Crystal, System, Method, Remark, Result
pristine ruthenium (0001) substrate, "C atom (in CH3; bonded to 3 H, and to 3 Ru of the surface; one of 2 alike) of reacted AlMe3 (split into CH3Al (on Ru) and 2 × CH3 (on Ru)), adsorbed at a surface density of 0.99 × 10¹⁴ per cm²", RPBE ΔSCF on r2SCAN+rVV10 geometries, "its lab check passed, but had no case like this; other products may be lower", "C 1s BE (vs. EF, one-point calibration to experiment) 284.25 eV"
half-monolayer (2×1) phase of O in triply coordinated sites on Mo(110), "C atom (bonded to 3 H and C) of intact adsorbed butanal, adsorbed at a surface density of 0.89 × 10¹⁴ per cm²", RPBE ΔSCF on r2SCAN+rVV10 geometries, "its lab check passed, but had no case like this; the hole is probably overscreened in this small cell", "C 1s BE (vs. EF, one-point calibration to experiment) 284.86 eV"
"SiO2(101) (α-cristobalite, single SiOH: 4.9 nm⁻²)", "C atom (in a molecule with no bond to the surface; bonded to 3 H and C; one of 2 alike) of intact adsorbed iPrOH, adsorbed at a surface density of 0.61 × 10¹⁴ per cm²", HSE06 ΔSCF on r2SCAN+rVV10 geometries, "its lab check passed, but had no case like this", "EB(C 1s) (adsorbate-free surface E_vac = 0, calibrated to one experimental line) 290.73 eV"
monoclinic HfO2(-111) hydroxylated to 2.3 bridged and 2.3 terminal OH groups/nm², "C atom (bonded to 3 H and C; one of 2 alike) of intact adsorbed acetone, adsorbed at a surface density of 0.76 × 10¹⁴ per cm²", r2SCAN ΔSCF on r2SCAN+rVV10 geometries, "its lab check passed, but had no case like this; a bond of the surface opens", "EB(C 1s) (adsorbate-free surface E_vac = 0, calibrated to one experimental line) 289.96 eV"
H-covered Si(100)-p(2×1) with all dimers doubly occupied (one H per dimer Si), "C atom (in C4H10AlO; bonded to H, O and 2 C) of the adsorbed product of the step Si-H* + AlMe2(OiPr) → Si-AlMe(OiPr)* + CH4, adsorbed at a surface density of 0.85 × 10¹⁴ per cm²", r2SCAN ΔSCF on r2SCAN+rVV10 geometries, "its lab check passed, but had no case like this; the product may have lower forms", "EB(C 1s) (adsorbate-free surface E_vac = 0, calibrated to one experimental line) 290.87 eV"
bare alpha-Al2O3 (0001), "C atom (bonded to 3 H and S) of intact adsorbed MeSH, adsorbed at a surface density of 0.73 × 10¹⁴ per cm²", r2SCAN ΔSCF on r2SCAN+rVV10 geometries, "its lab check passed, but had no case like this", "EB(C 1s) (adsorbate-free surface E_vac = 0, calibrated to one experimental line) 291.37 eV"
a-Si3N4 with 4.3 NH2/nm² and 4.3 NH/nm², "C atom (in C7H6O; bonded to H and 2 C; one of 5 alike) of reacted benzaldehyde (inserted into a surface Si-N bond), adsorbed at a surface density of 0.86 × 10¹⁴ per cm²", PBEsol ΔSCF on r2SCAN+rVV10 geometries, "its lab check passed, but had no case like this; one small patch, and a learned potential made the glass; the surface is metastable, as it has a lower form; other products may be lower", "EB(C 1s) (adsorbate-free surface E_vac = 0, calibrated to one experimental line) 289.57 eV"